Simulation summary

- cubic yttrium sesquioxide, oxygen–yttrium divacancy, charge 0, spin 1/2, on the Y site with 6 O at a mean 2.28 Å, about C1 symmetry, nucleus: Y with 6 O at 2.12 to 2.39 Å, 2.39 Å from the atom with the most spin: r2SCAN on HSE06 geometries (remark: this charge is never the stable one; the isotropic part lacks core polarization) ⁸⁹Y isotropic hyperfine coupling constant 5.72 MHz, anisotropic ⁸⁹Y hyperfine parameter b (A∥ = a + 2b) 0.29 MHz
- ordered Hf0.5Zr0.5O2 (Pc), Y replacing Hf, polar orthorhombic phase, Hf and Zr in alternate (001) planes, charge 0, spin 1/2, about C1 symmetry, nucleus: Y with 7 O at 2.15 to 2.43 Å, part of the defect, 4.66 Å from the atom with the most spin: PBEsol on HSE06 geometries (remark: a lower, rearranged state exists; the defect's images may have set the spin's place; the isotropic part lacks core polarization) ⁸⁹Y isotropic hyperfine coupling constant -1.49 MHz, anisotropic ⁸⁹Y hyperfine parameter b (A∥ = a + 2b) -1.54 MHz
- monoclinic hafnium(IV) oxide, complex formed by Y replacing Hf and an interstitial Li atom, charge +1, spin 1/2, about C1 symmetry, nucleus: Y with 7 O at 2.16 to 2.35 Å, part of the defect, 2.28 Å from the atom with the most spin: hybrid DFT (HSE06) (remark: a lower, rearranged state exists; the isotropic part lacks core polarization) ⁸⁹Y isotropic hyperfine coupling constant 3.75 MHz, anisotropic ⁸⁹Y hyperfine parameter b (A∥ = a + 2b) -0.29 MHz
- monoclinic ZrO2 (P21/c), Hf on Zr's site next to Y on Zr's site, charge +1, spin 1, about C1 symmetry, nucleus: Y with 7 O at 2.17 to 2.37 Å, part of the defect, 2.37 Å from the atom with the most spin: r2SCAN on HSE06 geometries (remark: the isotropic part lacks core polarization) ⁸⁹Y isotropic hyperfine coupling constant 2.72 MHz, anisotropic ⁸⁹Y hyperfine parameter b (A∥ = a + 2b) -0.24 MHz
- zircon-type ZrSiO4, complex formed by Y replacing Zr and Y replacing Zr, charge -1, spin 1/2, about Cs symmetry, nucleus: Y with 8 O at 2.22 to 2.47 Å, part of the defect, 2.47 Å from the atom with the most spin: DD-PBE0 on HSE06 geometries (remark: the isotropic part lacks core polarization) ⁸⁹Y isotropic hyperfine coupling constant 2.92 MHz, anisotropic ⁸⁹Y hyperfine parameter b (A∥ = a + 2b) 0.06 MHz